First-principles data

Within HSE06 with r2SCAN's spin-orbit shift, the 2D heterostructure WSSe/PtTeSe is found to have a calculated band gap of PtTeSe of 1.13 eV and a calculated band gap of WSSe of 1.90 eV. the 2D heterostructure PtSeS/PtS2 was studied in HSE06 with r2SCAN's spin-orbit shift, where its calculated band gap of PtS2 equals 2.62 eV and its calculated band gap of PtSeS equals 2.11 eV. Within HSE06 with r2SCAN's spin-orbit shift, the 2D heterostructure MoTeS/MoxW1−xTe2 (x = 0.5) is found to have a calculated band gap of Mo0.5W0.5Te2 of 1.29 eV and a calculated band gap of MoTeS of 1.49 eV. the 2D heterostructure PtS2/WS2 was studied in HSE06 with r2SCAN's spin-orbit shift, where its calculated band gap of WS2 equals 2.04 eV and its calculated band gap of PtS2 equals 2.62 eV. the 2D heterostructure BiTeBr/SiH was studied in HSE06 with r2SCAN's spin-orbit shift, where its calculated band gap of SiH equals 2.91 eV and its calculated band gap of BiTeBr equals 1.41 eV. the 2D heterostructure PtS2/MoxW1−xS2 (x = 0.25) was studied in HSE06 with r2SCAN's spin-orbit shift, where its calculated band gap of Mo0.25W0.75S2 equals 2.05 eV and its calculated band gap of PtS2 equals 2.62 eV. Within HSE06 with r2SCAN's spin-orbit shift, the 2D heterostructure ZnPS3/MoO3 (remark: unreliable, as it has next to no gap) is found to have a calculated band gap of MoO3 of 3.04 eV and a calculated band gap of ZnPS3 of 3.43 eV. the 2D heterostructure MoS2/MoSeTe was studied in HSE06 with r2SCAN's spin-orbit shift, where its calculated band gap of MoSeTe equals 1.59 eV and its calculated band gap of MoS2 equals 2.07 eV. Within HSE06 with r2SCAN's spin-orbit shift, the 2D heterostructure In2Se3-oct/WSi2N4 is found to have a calculated band gap of WSi2N4 of 2.73 eV and a calculated band gap of In2Se3-oct of 1.50 eV. Within HSE06 with r2SCAN's spin-orbit shift, WSe2 on HfS2 is found to have a calculated band gap of HfS2 of 2.01 eV and a calculated band gap of WSe2 of 1.72 eV. Within HSE06 with r2SCAN's spin-orbit shift, the 2D heterostructure BiTeI/Sb2Te3 is found to have a calculated band gap of Sb2Te3 of 0.718 eV and a calculated band gap of BiTeI of 1.17 eV. PtTeSe on HfSe2 was studied in HSE06 with r2SCAN's spin-orbit shift, where its calculated band gap of HfSe2 equals 1.13 eV and its calculated band gap of PtTeSe equals 1.13 eV. Within HSE06 with r2SCAN's spin-orbit shift, ZrSe2 on MoSeS is found to have a calculated band gap of MoSeS of 1.94 eV and a calculated band gap of ZrSe2 of 1.08 eV. SiH on BiOBr was studied in HSE06 with r2SCAN's spin-orbit shift, where its calculated band gap of BiOBr equals 3.08 eV and its calculated band gap of SiH equals 2.91 eV. the 2D heterostructure ZrSSe/phosphorene was studied in HSE06 with r2SCAN's spin-orbit shift, where its calculated band gap of phosphorene equals 1.55 eV and its calculated band gap of ZrSSe equals 1.38 eV. PbFI on ZrSeS was studied in HSE06 with r2SCAN's spin-orbit shift, where its calculated band gap of ZrSeS equals 1.38 eV and its calculated band gap of PbFI equals 2.77 eV.